Calculated properties

Crystal  Method  CBO (Si0.8125Ge0.0625Sn0.125 relative to Si0.15625Ge0.84375) [eV]  VBO (Si0.15625Ge0.84375 relative to Si0.8125Ge0.0625Sn0.125) [eV]  Theoretical bandgap of Si0.15625Ge0.84375 [eV]  Theoretical bandgap of Si0.8125Ge0.0625Sn0.125 [eV]
Si0.15625Ge0.84375/Si0.8125Ge0.0625Sn0.125 heterostructure, strained to Si (110)  HSE06 with spin–orbit coupling  -0.350  0.295  0.362  0.308